Computed values

We ran r2SCAN on Hf4FeCu3 [Pmmm] and found that its magnetization M is 0.10 μB/atom.
When Na2LaPuSe4 [P2/m] is calculated with r2SCAN+rVV10, the magnetization M is 0.00 μB/atom.
We ran r2SCAN on MgRh3(SO4)6 [R3] and found that its magnetization M is 0.03 μB/atom.
We ran r2SCAN+U on CoPO4·H2O [C2/c] and found that its magnetization M is 0.00 μB/atom.
When MnPd6Ag3 [P21/m] is calculated with r2SCAN, the magnetization M is 0.00 μB/atom.
When TlVCl4 [I41/amd] is calculated with r2SCAN+U+rVV10, the magnetization M is 0.00 μB/atom.
When MnRh2O6 [P42/mnm] is calculated with r2SCAN+U, the magnetization M is 0.12 μB/atom.
When VNi2Ir2 [C2/m] is calculated with r2SCAN, the magnetization M is 0.14 μB/atom.
When FeNiIr4Ga2 [P4/mmm] is calculated with r2SCAN, the magnetization M is 0.81 μB/atom.
We ran r2SCAN+rVV10 on CuMnGaTe4 [P4122] and found that its magnetization M is 0.44 μB/atom.
When FeCo4Zn2 [Cmmm] is calculated with r2SCAN, the magnetization M is 1.43 μB/atom.
When SrRhO2 [Cmcm] is calculated with r2SCAN, the magnetization M is 0.09 μB/atom.
When Cr2O3 [R-3] is calculated with r2SCAN+U, the magnetization M is 0.00 μB/atom.
When Sc2FeCuC [P4/mmm] is calculated with r2SCAN, the magnetization M is 0.00 μB/atom.
When K2UGeS4 [P2/m] is calculated with r2SCAN+rVV10, the magnetization M is 0.00 μB/atom.
We ran r2SCAN+U on RbRa2Ni2F9 [R3m] and found that its magnetization M is 0.00 μB/atom.
When marcasite NaO2 is calculated with r2SCAN, the magnetization M is 0.00 μB/atom.
When Ni5(SeO3)4Br2 [P-1] is calculated with r2SCAN+U, the magnetization M is 0.00 μB/atom.
When C16H16ClMnN2O3 [P21] is calculated with r2SCAN+rVV10, the magnetization M is 0.00 μB/atom.
When BiFeF6 [R-3] is calculated with r2SCAN+U, the magnetization M is 0.00 μB/atom.
When Ca2NiSbO6 [P21/m] is calculated with r2SCAN+U, the magnetization M is 0.10 μB/atom.
We ran r2SCAN+rVV10 on Rb6TcP4 [P63mc] and found that its magnetization M is 0.00 μB/atom.
We ran r2SCAN on YSc2Zn3 [P4/mmm] and found that its magnetization M is 0.00 μB/atom.
When Rb4NaCe3S8 [R-3m] is calculated with r2SCAN+rVV10, the magnetization M is 0.06 μB/atom.
When NbCo7 [Fm-3m] is calculated with r2SCAN, the magnetization M is 1.21 μB/atom.
When La3VO5(OH)3 [P21/m] is calculated with r2SCAN+U, the magnetization M is 0.07 μB/atom.
We ran r2SCAN on Sc3CoRu2 [P4/mmm] and found that its magnetization M is 0.00 μB/atom.
We ran r2SCAN on Sc4CS [Imma] and found that its magnetization M is 0.00 μB/atom.
We ran r2SCAN on Cu3PtO6 [R3] and found that its magnetization M is 0.00 μB/atom.
When K3Na3VCl8 [R-3m] is calculated with r2SCAN+U+rVV10, the magnetization M is 0.20 μB/atom.
When SrV2(P2O7)2 [P-1] is calculated with r2SCAN+U, the magnetization M is 0.19 μB/atom.
When VPd5Au4 [P4/mmm] is calculated with r2SCAN, the magnetization M is 0.00 μB/atom.